Simulation summary

compound  space group  case  theory  result
Cu$_{7}$Si  Fm$\bar{3}$m, No. 225  Cl$_{\mathrm{i}}$ center  DFT-r2SCAN  change of the cell's net moment with one Cl atom added 0.00 μB
Th$_{2}$Zn$_{17}$  R$\bar{3}$m, No. 166  -  DFT-r2SCAN  formation energy -0.26 eV/atom
Pb$_{3}$Te$_{4}$  R$\bar{3}$m, No. 166  -  r2SCAN+rVV10  formation energy -0.29 eV/atom
YSb3Se6  P21/m  (100) surface  r2SCAN+rVV10  surface energy 0.27 J/m2
AlNO$_{2}$Zn$_{2}$  Cmc2$_{1}$, No. 36  -  the study of doping limits (r2SCAN+rVV10, against HSE06's band edges)  n-type doping limit below the conduction-band bottom 0.33 eV; p-type doping limit above the valence-band top 1.90 eV
Ca$_{7}$GeO$_{48}$Ru$_{16}$  Cm, No. 8  -  DFT-PBEsol  bulk modulus 87 GPa
Ba$_{3}$Cr$_{4}$O$_{32}$P$_{8}$Y  C2, No. 5  -  r2SCAN+U  formation energy -2.72 eV/atom
CdLaO  P4/nmm, No. 129  V$_{\mathrm{O}}$ (q = 0) center  DFT-r2SCAN  change of the net moment by a vacancy 0.00 μB